DFT-PBE predicts that CdZnTe2 [P-4m2] (+0.8% uniaxial strain along [001]) (remark: without LO-TO splitting) has a highest-frequency Γ mode without LO–TO splitting of 161 cm^-1. rev-vdW-DF2 gives 1T-stannic selenide [No. 164] (uniaxial strain ε = +2% along [1-100]) an E_strain of 2.590 meV per atom and a uniaxial stress (tension positive) of 1.531 GPa. PET-OMat-S (machine-learned potential) predicts that CuCoS2 [No. 166] has a lowest zone-centre optic mode frequency (negative when imaginary) of 29.31 cm^-1. DFT-PBE gives ordered Mg0.5Zn0.5O [No. 8] (uniaxial strain ε = +1.5% along [010]) an a of 10.80 angstrom, a cell parameter along the b axis of 3.323 angstrom, a cell parameter along the c axis of 11.20 angstrom, a mass density of 4.097 g/cc, an average nearest-neighbor distance of 1.992 angstrom and a smallest first-neighbour distance of oxygen of 1.984 angstrom. GFN1-xTB (tight binding) predicts that SnSi11 [No. 115] (+3% biaxial strain parallel to (001)) has an E_strain of 14.49 meV per atom and a ⟨σ_∥⟩ (tension positive) of 3.277 GPa. DFT-PBEsol gives ilmenite CdSnO3 [R-3] (+1.5% biaxial strain in the (11-20) plane) a calculated E_g (direct) of 1.044 eV. Experimentally, unstrained CdSnO3 (ilmenite, R-3) has a band gap of 3.07 eV. revPBE+D3(BJ) gives ZnSe [P4/nmm] (+1.5% biaxial strain in the (001) plane) an E_strain of 1.678 meV per atom and a ⟨σ_∥⟩ (tension positive) of 0.866 GPa. MACE-MPA-0+D3(BJ) (machine-learned potential) gives ordered In0.5Al0.5P0.5Sb0.5 [No. 160] (uniaxial strain ε = +1% along [11-20]) a volume per atom of 27 A^3/atom.